Computed values

The Li_Ga–Sc_Ga center in wurtzite gallium mononitride (charge 0, spin 1, about Cs symmetry, nucleus: Ga with 4 N at 1.89 to 1.97 Å, 3.29 Å from the atom with the most spin, mean of 2 alike) was studied in HSE (remark: the isotropic part lacks core polarization), where its ⁶⁹Ga isotropic hyperfine coupling equals -8.36 MHz and its dipolar hyperfine coupling T(⁶⁹Ga) (A∥ = A_iso + 2T) equals 0.37 MHz.